Calculated properties

Crystal & Space group & Functional & Formation energy from the elements [eV/atom] \\
\hline
La2Al3SiH2 & Imm2 & r2SCAN meta-GGA & -0.54 \\
NaAuCO3 & C2/c & r2SCAN meta-GGA & -1.27 \\
LiTl₂FeCl₆ & R3̄m & r2SCAN+U+rVV10 & -1.33 \\
Li₂IrIn & F4̄3m & r2SCAN meta-GGA & -0.32 \\